When Cd5OS4 (No. 119) is calculated with DFT (LDA), the mean electron effective mass is 0.09 electron masses. When Pb4Se3Te (No. 8) is calculated with DFT-PBEsol (remark: doubtful: the cells may differ in a second way, such as a distortion that only some of them made, so their differences needn't come from the stated change), the volume is 29.8 Å³ per atom.